Calculated properties

TM run on VAu (P4/mmm, #123) (remark: doubtful: it includes the strain energy of another functional's geometry) finished: formation energy = 0.0 eV per atom
PBEsol run on PtNi8CuSn2 (P3m1, #156) finished: formation energy = -0.1 eV per atom
PET-OMat-S (machine-learned potential) run on Na3Ba3Sb2Bi (P-62m) finished: formation energy = -0.8 eV per atom
SevenNet-l3i5 (machine-learned potential) run on CdRh2Se4 (C2/m, #12) finished: formation energy = -0.4 eV per atom
r2SCAN run on MgZn6Te7 (R3m) finished: formation energy = -0.6 eV per atom
vdW-DF-C09 run on Zn4SSe2Te (R3m, #160) (remark: doubtful: it includes the strain energy of another functional's geometry) finished: formation energy = -0.6 eV per atom
PBEsol run on VNb2Mn3 (I4/mmm, #139) finished: formation energy = -0.2 eV per atom
HSE06 run on RbK2P (P4/mmm, #123), 67% unlike-species pairs, P4/mmm ordering (remark: doubtful: it includes the strain energy of another functional's geometry) finished: formation energy = 0.1 eV per atom